Calculated properties

Calculations on CoK2IO6 (I4/mmm) with r2SCAN+rVV10 yield a largest atomic magnetic moment of 2.76 Bohr magnetons, a μ_0M_s of 0.00 T and an energy gain of the FM state over the most stable alternative spin configuration of -73 meV per magnetic atom. Calculations on CoFeAs4 (P2/m) with r2SCAN yield a heat of formation of -0.2 eV/atom. With r2SCAN, we obtain for PbTiF6 (Fm-3m) a relative Pb(s) contribution to the VB-edge states of 38 %. Calculations on MnOF2 (C2/c) with r2SCAN+U yield a heat of formation of -2.1 eV/atom. With r2SCAN, we obtain for BaSi(BO3)2 (C2/c) a magnetization M of 0.0 μB/atom. With r2SCAN+rVV10, we obtain for MgCN2 (magnesium cyanamide) (R-3m) (ISPIN = 1) a shear modulus of 26.3 GPa and a Young's modulus E of 73.1 GPa. Calculations on defect chalcopyrite cadmium thioaluminate with r2SCAN yield a r2SCAN electronic dielectric constant of 4.71. Calculations on Ta2RuS2 (I4/mmm) with PBE yield a crystallographic density Dx of 11.46 g/cc, a decomposition energy ΔEd (compound minus competing phases) of 266 meV/atom, a cohesive energy (E_coh) of 6.37 eV/atom and a density of states at the Fermi level of 0.36 per eV per atom. With r2SCAN, we obtain for SrCo2P2N (I4/mmm) a heat of formation of -0.8 eV/atom. With r2SCAN+rVV10, we obtain for Co2K2O5 (C2/m) a magnetization M of 0.0 μB/atom. With r2SCAN, we obtain for ordered Zr2.5Ti0.5O (C2) a heat of formation of -1.5 eV/atom. With PBE, we obtain for TiWB2 (Amm2) a cell volume per atom of 10 Å^3/atom. Calculations on Fe2WNa4As4 (I-42m) with r2SCAN+rVV10 yield a largest atomic magnetic moment of 2.79 Bohr magnetons, a μ_0M_s of 0.00 T and an energy gain of the FM state over the most stable alternative spin configuration of -67.5 meV per magnetic atom. Calculations on MnCoF4 (I4_1md) with r2SCAN+U+rVV10 yield a largest atomic magnetic moment of 4.21 Bohr magnetons, a μ_0M_s of 0.00 T and an energy gain of the FM state over the most stable alternative spin configuration of -21 meV per magnetic atom. With r2SCAN, we obtain for CaBa2Li2 (I4/mmm) a cell volume per atom of 44 Å^3/atom. Calculations on BeB2O4 (Cmc2_1) with r2SCAN yield a cell volume per atom of 7 Å^3/atom. With the learned potential PET-MAD, at its own relaxed structure and not DFT's, we obtain for Li11Sb2N7 (P1) an equilibrium volume predicted by a machine-learned interatomic potential of 10.42 Å^3/atom, a formation energy from a machine learning potential at its own optimized geometries of -0.443 eV/atom and an energy relative to competing phases from a machine-learning potential at its own optimized geometries of 62 meV/atom. With PBE, we obtain for TaHfFeO6 (P-42_1m) a largest atomic magnetic moment of 3.64 Bohr magnetons, a μ_0M_s of 0.00 T and an energy gain of the FM state over the most stable alternative spin configuration of -219 meV per magnetic atom. With r2SCAN, we obtain for GaScB2O6 (C2/c) a heat of formation of -2.8 eV/atom. With r2SCAN, we obtain for LaBi3Fe4O12 (Pm) a crystallographic density Dx of 8.17 g/cc, a decomposition energy ΔEd (compound minus competing phases) of 27 meV/atom and a cohesive energy (E_coh) of 4.96 eV/atom. With the filling of voids (r2SCAN+U), in part estimated by learned potentials, we obtain for Mn3Ag2O8 (C2/m) (element: H) an energy of the H-filled structure relative to competing phases of 9 meV/atom. With r2SCAN, we obtain for GaCo4Mn3 (P4/mmm) a crystallographic density Dx of 8.54 g/cc, a cohesive energy (E_coh) of 4.09 eV/atom and a density of states at the Fermi level of 0.67 per eV per atom. Calculations on ZnSm2BaO5 (Pnma) with HSE06 (remark: 4f levels left out) yield a calculated band gap of 4.6 eV. Calculations on Sn4In3Sc3 (Amm2) with r2SCAN yield a crystallographic density Dx of 6.80 g/cc, a decomposition energy ΔEd (compound minus competing phases) of 25 meV/atom, a cohesive energy (E_coh) of 3.65 eV/atom and a density of states at the Fermi level of 0.44 per eV per atom. Calculations on Ga4Zn2Ba3 (P-62m) with r2SCAN yield a cell volume per atom of 29 Å^3/atom. With rev-vdW-DF2, we obtain for Ge2SeS (Pmc21) a crystallographic density Dx of 4.70 g/cc. With PBE, we obtain for CrLaOS2 (Pnma) a largest atomic magnetic moment of 2.35 Bohr magnetons, a μ_0M_s of 0.39 T and an energy gain of the FM state over the most stable alternative spin configuration of 1 meV per magnetic atom. Calculations on SnSr2 (Fm-3m) with r2SCAN+rVV10 yield a crystallographic density Dx of 3.86 g/cc, a decomposition energy ΔEd (compound minus competing phases) of 32 meV/atom and a cohesive energy (E_coh) of 3.19 eV/atom. In the lab, SnSr2 (NiSiTi type, Pnma) shows a density of 4.29 g/cm³ (X-ray diffraction). With r2SCAN, we obtain for TaZrYO6 (Pc) (ISPIN = 1) a shear modulus of 77 GPa and a Young's modulus E of 202 GPa. With r2SCAN+U, we obtain for Cr3V2O10 (P21/c) a cell volume per atom of 10 Å^3/atom. Calculations on ordered AuI0.5Br0.5 (P-42_1m) with r2SCAN+rVV10 yield a cell volume per atom of 29 Å^3/atom. Calculations on BiAlO3 (Cm) with r2SCAN+rVV10 yield a calculated minimum direct energy gap of 3.10 eV.